Formula & System & Functional & Remark & Result \\
\hline
HfO2 (amorphous, 6.7 surface F per nm²) & reaction Ru(dmbd)(CO)3 → Ru(dmbd)(CO)2* + CO (Ru(dmbd)(CO)3 = tricarbonyl(2,3-dimethylbutadiene)ruthenium), 1.19 nm² cell, gas at 10 Pa & transition-state theory on rev-vdW-DF2//r2SCAN+rVV10 & this method missed its lab check on sticking probabilities; one patch of a glass that a learned potential made; the slab has a lower form & log10 of the net rate per site in s⁻¹, ignoring competing reactions (150 °C) -7.6; log10 of the net rate per site in s⁻¹, ignoring competing reactions (250 °C) -6.5; log10 of the net rate per site in s⁻¹, ignoring competing reactions (350 °C) -5.7; log10 of the net rate per site in s⁻¹, ignoring competing reactions (450 °C) -5.1 \\
Cl-terminated α-cristobalite SiO2(101) (4.9 Cl/nm²) & reaction MoCl5 → MoCl4(Cl)* + Cl* (in which the surface's Si-Cl bond parts, with what it took from the surface in brackets), 1.63 nm² cell & r2SCAN+rVV10 & not checked against measurements & reaction energy (from the separated reactants to the adsorbed products) -0.37 eV \\
bare TiN(100) surface & WOCl4 adsorbed on a full inhibitor layer of butanethiol (bound by BuSH → C4H9S* + ½ H2; 5.6 per nm²), 1.78 nm² cell & r2SCAN+rVV10 & not checked against measurements; the adsorbed precursor is ionized, so this holds only at about one per cell; the reference layer relaxed to a lower form & molecular adsorption energy (negative if bound) -0.78 eV \\
bare W(110) slab & reaction MoCl5 → MoCl4* + Cl* at a full inhibitor layer of (dimethylamino)dimethyl(3,3,3-trifluoropropyl)silane (bound by SiMe2(C2H4CF3)(NMe2) → SiC6H13NF3* + CH3*; 1.3 per nm²), less one molecule per cell,, 1.48 nm² cell & r2SCAN+rVV10 & an unconfirmed saddle & Bader charge of the reacting Mo atom at the transition state 1.31 e; Bader charge of the reacting Cl atom at the transition state -0.60 e \\